Computed values

Q: What does r²SCAN+rVV10 shifted to the HSE06 gap give for RaCmCl5 (space group C2/c)?
A: The onset of direct absorption at 1 per μm is 5.60 eV, the computed onset above band gap is 0.19 eV, the onset of direct absorption at 10 per μm is 5.99 eV, the direct absorption at 589 nm is 0.00 per μm and the efficiency of an ideal solar cell 0.5 μm thick by direct absorption is 0.0 %.